r2SCAN with HSE06 band edges gives a calcium interstitial (Ca<sub>i</sub>) in rhombohedral Ca<sub>3</sub>WO<sub>6</sub> in R-3 (remark: further charges may be stable) a (+/0) level relative to the valence band maximum of 4.25 eV and a (+/0) level's depth below the conduction band minimum of 0.62 eV.

HSE06 + spin-orbit coupling predicts that SrCuP in P63/mmc has a Seebeck coefficient S<sub>c</sub> of the undoped material at 900 K of -8 μV K⁻¹.

r2SCAN + spin-orbit coupling predicts that rhombohedral Ba<sub>3</sub>Mn<sub>2</sub>PtO<sub>9</sub> in R-3m has a manganese orbital moment m<sub>orb</sub> for S ∥ a of -0.019 μB.

r2SCAN + spin-orbit coupling gives rhombohedral ordered Hf<sub>0.25</sub>Zr<sub>0.75</sub>Mn<sub>2</sub> in R3m a magneto-crystalline anisotropy energy density K<sub>MCA</sub> of 0.22 MJ/m³, an anisotropy energy E<sub>ani</sub> of 0.033 meV per magnetic atom, a μ₀H_a of 2.0 T, a magnetic hardness parameter √(K/(μ₀M_s²)) of 1.87 and a theoretical maximum energy product of 15 kJ/m³.